La3Ti2N6, (101) film, about 8 Å thick (on the ordered crystal's own axes), with Cr for the outermost Ti
functional: HSE06 hybrid DFT
largest local magnetic moment (spin contribution): 1.374 Bohr magnetons

In2PbMnCl6 [R-3]
functional: TPSS
largest local magnetic moment (spin contribution): 4.458 Bohr magnetons